## sapphire (Al₂O₃), yttrium at the aluminum position paired with nitrogen at the oxygen position, charge 0, spin 1/2, about C1 symmetry, nucleus: Y with 5 O at 2.06 to 2.28 Å and 1 N at 2.31 Å, part of the defect, 2.31 Å from the atom with the most spin
PBEsol on HSE06 geometries results
remark: the isotropic part lacks core polarization
⁸⁹Y isotropic hyperfine coupling constant: -25.3 MHz
axial component b of the ⁸⁹Y hyperfine tensor (where A∥ = a + 2b): -7.71 MHz

## cubic Y₂O₃ in Ia-3, cubic, zirconium at the yttrium position paired with aluminum at the yttrium position, charge 0, spin 1/2, on the Y site with 6 O at a mean 2.28 Å and the Y site with 6 O at a mean 2.28 Å, about C1 symmetry, nucleus: Y with 6 O at 2.26 to 2.34 Å, 3.85 Å from the atom with the most spin
PBEsol on HSE06 geometries results
remark: hardly checked against measurements for such a metal; the orbital term is left out, and may be large; the isotropic part lacks core polarization
⁸⁹Y isotropic hyperfine coupling constant: -26.5 MHz
axial component b of the ⁸⁹Y hyperfine tensor (where A∥ = a + 2b): -0.90 MHz